| compound | case | functional | remark | NQCC C_Q for ¹⁷O [MHz] |
|---|---|---|---|---|
| amorphous InGaZnO4 (cooled at 270 K/ps) | O atom (bonded to 3 In; 2.98 Å from the defect) at an O vacancy (charge 0; the missing O was bonded to 2 In and 2 Zn; nearest metals Zn at 1.5 Å, Zn at 1.9 Å, In at 1.9 Å, In at 2.4 Å and Ga at 3.5 Å) | HSE06 on r2SCAN geometries | such values missed their lab check; a learned potential made the glass | 6.81 |